DFT results

| Crystal | Symmetry | System | Functional | Result |
|---|---|---|---|---|
| cubic RuAgO3 | Fd-3m, no. 227 | uniaxial [111] strain of +1.5%, laterally clamped | LDA | nearest-neighbor distance averaged over all atoms 2.017 Å; shortest bond length from Ru to its first coordination sphere 1.901 Å; longest center-to-vertex distance in the Ru coordination polyhedron 1.916 Å |
| monoclinic Al2PCl2Br | P2/m, no. 10 | strained +1.5% in shear between [001] and [010] | PBE+D3(BJ) | nearest-neighbor distance averaged over all atoms 2.263 Å; shortest bond length from Cl to its first coordination sphere 2.119 Å; longest center-to-vertex distance in the Cl coordination polyhedron 2.297 Å |
| hexagonal LuNi5 | P6/mmm, no. 191 | uniaxial [1-100] strain of +2%, laterally clamped | PBE | nearest-neighbor distance averaged over all atoms 2.490 Å; shortest bond length from Lu to its first coordination sphere 2.811 Å; longest center-to-vertex distance in the Lu coordination polyhedron 3.154 Å |
| GeSe | - | nanosheet, under an in-plane biaxial strain of +3% | PBE | nearest-neighbor distance averaged over all atoms 2.530 Å; vertical height h between the lowest and highest atoms 2.541 Å; shortest bond length from Se to its first coordination sphere 2.530 Å; longest center-to-vertex distance in the Se coordination polyhedron 2.687 Å |